Calculated properties

At the r2SCAN meta-GGA level, Ca₂FN₂ (C2/c) shows an elastic constant (C11) of 102 GPa, an elastic constant (C12) of 50.4 GPa, an elastic constant (C13) of 50.0 GPa, an elastic constant (C22) of 102 GPa, an elastic constant (C23) of 48.3 GPa and an elastic constant (C33) of 161 GPa.
At the r2SCAN meta-GGA level, CaRh₂Sn₂ (P4/nmm) shows an elastic constant (C11) of 133 GPa, an elastic constant (C12) of 82.8 GPa, an elastic constant (C13) of 95.9 GPa, an elastic constant (C33) of 144 GPa, an elastic constant (C44) of 22.6 GPa and an elastic constant (C66) of 38.1 GPa.